DFT results

PBEsol predicts that Fr$_{2}$K$_{2}$OI$_{2}$ in I4/mmm (remark: doubtful) has a hole effective mass (harmonic mean over directions) of 1.785 m0.
PBEsol predicts that MoRhAl in Imm2 (on the lattice of MoRhCu) has a dimensionless electron–phonon coupling λ$_{el}$-ph of 0.636 and a conduction-electron mean free path at room temperature of 3.818 nm.
HISS gives Pd$_{2}$AgCu$_{3}$ intermetallic in P4/mmm a DOS within ~0.2 eV of E$_{F}$ of 0.150 states/eV per atom.
B1WC predicts that In3Al2AsSb4 in R3m (-1% biaxial strain in the (0001) plane) has a computed electronic band gap of 0.38 eV.
r2SCAN gives Mg$_{4}$ZrAg intermetallic in P4/mmm an average volume per atom of 20.7 Å³/atom.
r²SCAN+D3(BJ)-ATM gives Ag2TeI4 in I4/m an enthalpy of formation of -0.39 eV/atom.
PBEsol gives Mg3Sb2 in P-3m1 (+1% uniaxial strain along [0001]) (remark: without LO-TO splitting) a highest-frequency Γ mode without LO–TO splitting of 244 cm-1.
PET-OMat-S (machine-learned potential) gives FeCu$_{2}$Zn$_{4}$ intermetallic in I4/mmm a K$_{0}$ of 89 GPa.
LDA predicts that CdHgSe$_{2}$ (cadmium mercury selenide) in Cm has an enthalpy of formation of -0.36 eV/atom.
r2SCAN predicts that MgZr$_{2}$C (magnesium zirconium carbide) in P6$_{3}$/mmc has an average volume per atom of 19.1 Å³/atom.
PET-OMAD-S (machine-learned potential) gives CSi$_{7}$ in Pmm2 an average volume per atom of 17.1 Å³/atom.
PBEsol predicts that Be$_{2}$SnGeAs$_{4}$ in I-4 (biaxially strained by -1% in the (001) plane) has a ΔE vs. the undeformed cell of 1.697 meV per atom and an average in-plane stress (tensile positive) of -1.330 GPa.
r²SCAN+D3(BJ) gives Ga$_{2}$TeSe in R3m a hole effective mass (harmonic mean over directions) of 0.272 m0.
PBEsol predicts that B4N2AsP in Pm (at 1.5 GPa) has a DOS within ~0.2 eV of E$_{F}$ of 0.038 states/eV per atom.
B3LYP+SOC gives Ge$_{5}$Si$_{3}$ in Cm (biaxially strained by -2% in the (010) plane) a computed smallest valence-to-conduction band gap at the same k-point of 1.353 eV, a ΔE vs. the undeformed cell of 10.29 meV per atom and an average in-plane stress (tensile positive) of -3.769 GPa.
r²SCAN+D4 predicts that As$_{4}$Se$_{3}$ in R-3m has an average volume per atom of 23.1 Å³/atom.